Simulation summary

- Li3CeSb2 (P-3m1), (10-10) surface, 3.9 Å film: PBEsol surface energy 0.98 J/m²
- Sc2CS (P63/mmc), (11-20) surface, 6.8 Å film: r2SCAN surface energy 1.71 J/m²
- Cs2TeI4 (I4/mmm), (101) surface, 6.4 Å film: PBEsol surface energy 0.06 J/m²
- (110)-oriented tetragonal Pb3SnSe4 surface (P4/mmm, #123), d_slab = 6.1 Å: PBEsol surface energy 0.16 J/m²
- (100)-oriented monoclinic Ni2PtF8 surface (C2/m, #12), d_slab = 9.2 Å: PET-OMat-S (machine-learned potential) (remark: not the ground state) surface energy 0.53 J/m²
- (10-10)-oriented hexagonal HfIrIn surface (P-62m, #189), d_slab = 22.1 Å: HSEsol (remark: doubtful: it includes the strain energy of another functional's geometry) surface energy 2.18 J/m²
- (100)-oriented tetragonal MgY4Te5 surface (I4/m, #87), d_slab = 9.6 Å: r2SCAN surface energy 0.49 J/m²
- (10-10)-oriented hexagonal Zr2V3Ru surface (P6_3/mmc, #194), d_slab = 13.6 Å: SG4 (remark: doubtful: it includes the strain energy of another functional's geometry) surface energy 2.54 J/m²
- (010)-oriented orthorhombic MgHgZnS3 surface (Imm2, #44), d_slab = 6.0 Å: SG4 (remark: doubtful: it includes the strain energy of another functional's geometry) surface energy 0.44 J/m²
- ZrTiN (Pmn21), (100) surface, 7.9 Å film: PBEsol surface energy 2.53 J/m²
- (110)-oriented tetragonal V3Ag2 surface (I4/mmm, #139), d_slab = 8.5 Å: r2SCAN surface energy 1.81 J/m²
- (010)-oriented monoclinic ZrMo3C2N2 surface (C2/m, #12), d_slab = 5.9 Å: PBEsol surface energy 2.59 J/m²